DFT results

- amorphous In-Ga-Zn oxide (In:Ga:Zn = 3:1:2), O atom (bonded to 2 In and 1 Zn; 3.41 Å from the defect) at an O vacancy holding one H (charge +1; as H on metal; the missing O was bonded to 2 In, 1 Ga and 1 Zn; nearest metals Zn at 2.0 Å, In at 2.1 Å, Ga at 2.3 Å, In at 2.5 Å and Zn at 3.2 Å): DFT (r2SCAN) (remark: not checked against measurements; a learned potential made the glass; without the cell's charged background, about 0.2 eV higher per unit of positive charge; with the core hole its sign may differ) initial-state ΔBE(O 1s) vs. the O mean in the defect-free film -0.40 eV, initial-state oxygen 1s core-electron binding energy minus that of the same atom without the defect 0.10 eV
- amorphous In-Ga-Zn oxide (In:Ga:Zn = 1:1:4), O atom (bonded to 1 Ga and 3 Zn; 2.98 Å from the defect) at interstitial H (charge -1; as H on metal; nearest metals Ga at 1.6 Å, In at 2.2 Å, Zn at 2.5 Å, In at 3.4 Å and Ga at 3.5 Å): DFT (r2SCAN) (remark: not checked against measurements; a learned potential made the glass; usually not the lowest form at this charge; includes a lasting rearrangement of the glass; without the cell's charged background, about 0.2 eV higher per unit of positive charge; with the core hole its sign may differ) initial-state ΔBE(O 1s) vs. the O mean in the defect-free film -0.03 eV, initial-state oxygen 1s core-electron binding energy minus that of the same atom without the defect -0.01 eV